DFT results

Q: What does r²SCAN give for Bi2CdRhO6 (R3)?
A: The states at Fermi level with spin-orbit coupling is 0.22 per eV per atom.

Task: estimate the r²SCAN result for CePd2Sn2 (P21/m).
Answer: states at Fermi level with spin-orbit coupling 0.57 per eV per atom

Task: estimate the r²SCAN result for the Li-Rh-Sn compound LiRhSn₄ (#140).
Answer: states at Fermi level with spin-orbit coupling 0.21 per eV per atom

Task: estimate the r²SCAN result for the Pt-Ti-Al compound Pt₂TiAl (#12).
Answer: states at Fermi level with spin-orbit coupling 0.37 per eV per atom and cohesive energy with spin-orbit coupling 5.63 eV/atom